Computed values

Q: What does r2SCAN give for B2 CuPd in No. 221?
A: The center of gravity of the occupied Cu d-projected DOS is -1.95 eV.

Task: estimate the r2SCAN result for Ni2CuSb in Fm-3m.
Answer: center of gravity of the occupied Cu d-projected DOS -3.13 eV

Q: What does r2SCAN give for ScPt2Cu in Fm-3m?
A: The center of gravity of the occupied Cu d-projected DOS is -2.44 eV.

Task: estimate the r2SCAN result for Heusler CuRh2Sn.
Answer: center of gravity of the occupied Cu d-projected DOS -2.32 eV

Q: What does PBE give for CuLuPt2 in No. 225?
A: The center of gravity of the occupied Cu d-projected DOS is -2.12 eV.

Q: What does r2SCAN give for CuPdPt2 in No. 123?
A: The center of gravity of the occupied Cu d-projected DOS is -2.25 eV.